Calculated properties

At the SevenNet-0 (machine-learned potential) level, a neutral V<sub>Zr</sub> center (site 1 of 3) in YZr<sub>5</sub>Zn<sub>6</sub> intermetallic in Immm (24-atom cell, from the pure elements) shows a ΔE<sub>f</sub> of 1.28 eV.

At the DFT-HSE06 level, Hf<sub>6</sub>Co<sub>4</sub>Cu<sub>5</sub>Au intermetallic in Amm2 shows a near-Fermi-level density of states (DOS, window half-width ≈ 0.4 eV) of 0.508 states/eV per atom.

According to DFT (LDA), a 2D slab of HfTiS<sub>4</sub> (hafnium titanium sulfide) in C2/m (3 layers) has a VBM depth below vacuum of 6.21 eV.

According to r2SCAN+SOC, the (11-20) face of Sc<sub>4</sub>Ag<sub>2</sub>ZnGa intermetallic in R-3m (7.1 Å film) has a near-Fermi-level density of states (DOS, window half-width ≈ 0.2 eV) of 0.900 states/eV per atom.

According to SCAN+rVV10, a Bi<sub>Cd</sub> center in zinc-blende CdSe in F-43m (1 in 16) (remark: doubtful: it includes the strain energy of another functional's geometry) has a substitution energy E<sub>sub</sub> of 2.49 eV.

According to DFT-HSE06, a Hf<sub>Ti</sub> center (next to 4 Ga and 8 Ti) in Ti<sub>2</sub>Ga intermetallic in Cmcm (1 in 24) has a near-Fermi-level density of states (DOS, window half-width ≈ 0.4 eV) of 0.579 states/eV per atom.

At the HSEsol level, Ru<sub>3</sub>Pt intermetallic in P6<sub>3</sub>/mmc shows a near-Fermi-level density of states (DOS, window half-width ≈ 0.4 eV) of 0.790 states/eV per atom.

According to M06-HF, Ba<sub>2</sub>Pb<sub>6</sub>S<sub>3</sub>Se<sub>5</sub> in I4/mmm has a theoretical band gap of 6.36 eV.

According to DFT-r2SCAN, the (11-20) face of Hf<sub>2</sub>InC (hafnium indium carbide) in R3m (6.6 Å film) has an average distance from each atom to its closest neighbor of 2.367 Å, a slab thickness d between the centres of the outermost atoms of 4.874 Å and a minimum atomic pair distance r<sub>min</sub> of 2.107 Å.

At the PET-MAD-S 1.6 (machine-learned potential) level, CN<sub>2</sub>Si in Pmn2<sub>1</sub> shows a V/N of 8.9 Å³/atom.

According to DFT (LDA), the (100) face of LiSrBi intermetallic in Pnma (16.2 Å film) (remark: doubtful: the cells may differ in a second way, such as a distortion that only some of them made, so their differences needn't come from the stated change) has a theoretical E<sub>g</sub>^dir of 0.410 eV.

At the DFT-r2SCAN level, the (101) face of TaNb<sub>2</sub>W<sub>3</sub> intermetallic in P4/mmm (12.2 Å film) shows an electron work function of 3.78 eV.

According to DFT-r2SCAN, a Zr<sub>Ti</sub> center in MgTiCu<sub>4</sub> intermetallic in F-43m (1 in 4) has an a of 6.908 Å, an average nearest-neighbor distance at the 16-coordinate dopant site of 2.924 Å and a relative change in volume per atom of 1.468 %.

According to DFT-r2SCAN, a Pb<sub>Ga</sub> center (8-fold site) in La<sub>2</sub>Pt<sub>4</sub>PdGa<sub>3</sub> intermetallic in C222 (1 in 9) has a near-Fermi-level density of states (DOS, window half-width ≈ 0.4 eV) of 0.451 states/eV per atom.

According to DFT-r2SCAN, a Ta<sub>Pd</sub> center in face-centered cubic Pd (3.7% Ta) has an a of 3.911 Å, an average nearest-neighbor distance at the 12-coordinate dopant site of 2.731 Å and a relative change in volume per atom of 0.182 %.

According to DFT-HSE06, UCo2Ge2 in Cmmm has a near-Fermi-level density of states (DOS, window half-width ≈ 0.4 eV) of 0.380 states/eV per atom, a spin polarization near the Fermi level of -14.89 % and a max. atomic spin moment m<sub>s</sub> of 2.310 Bohr magnetons.